Formula	System	Functional	Remark	Result
In2O3 in the amorphous state	O atom (of a hydroxyl; neighbours In at 2.23 Å (which has 6 O), In at 2.32 Å (6 O), In at 2.33 Å (6 O); H at 0.970 Å; 0.97 Å from the defect) at interstitial H (charge +1; as a hydroxyl; nearest metals In at 2.5 Å, In at 2.6 Å, In at 2.7 Å, In at 2.8 Å and In at 3.0 Å)	HSE06 on r2SCAN geometries	such values missed their lab check; a learned potential made the glass	¹⁷O C_Q -5.93 MHz; EFG asymmetry parameter η 0.32
solid Mo(C5H12N2S)(CO)5 (C5H12N2S has SMILES CN(C)C(=S)N(C)C)	molecular crystal, space group P21/c, 4 formula units per primitive cell	PBE0-D4//rev-vdW-DF2	the same calculation in rev-vdW-DF2 missed its lab check on differences between like compounds; melting and decomposition are ignored; this method overstates metal-organics' vapor pressures, on average over tenfold	log10 of the 25 °C saturation vapor pressure in Pa -1.4; log10 of the 75 °C saturation vapor pressure in Pa 1.5; log10 of the 125 °C saturation vapor pressure in Pa 3.6; log10 of the 175 °C saturation vapor pressure in Pa 5.2; sublimation point at 1 Torr 362 K